When La on Bi's site in BiSbTe3 (space group P2/m) (an ordered alloy) is calculated with DD-RSH-CAM, the nearest-neighbour distance d_NN of La (neighbour: Te), charge 0 is 3.19 Å and the La off-site displacement, q = 0 is 0.05 Å.